{"compound": "anhydrite (calcium sulfate)", "space_group": "Cmcm", "system": "Y_Ca, 25% Y-doped", "method": "DFT (PBE)", "total spin moment m_s of the cell [Bohr magnetons]": 0.969, "largest single-site spin moment (m_max) [Bohr magnetons]": 0.329}
{"compound": "HfWN2", "space_group": "P-6m2", "system": "(11-20) slab, thickness t = 8.9 Å", "method": "DFT (PBEsol)", "remark": "doubtful: it includes the strain energy of another functional's geometry", "γ_surf [J/m²]": 2.14}
{"compound": "alpha-tin monoxide", "space_group": "P4/nmm", "system": "nanosheet, 1-layer-thick film", "method": "BLYP", "ionisation energy [eV]": 5.18, "measured": "SnO (P4/nmm): ionisation energy 4.65 eV (film, p-type, measured in air, photoelectron spectroscopy in air)"}
{"compound": "cobalt", "space_group": "Fm-3m", "method": "DFT (PBE)", "remark": "doubtful", "DOS near E_F (about ±0.4 eV) [states/eV per atom]": 1.146}